According to LDA, Sr₂SiS₄ (space group Ama2, No. 40) has a harmonic average of the effective mass of holes over crystal directions of 1.496 m₀.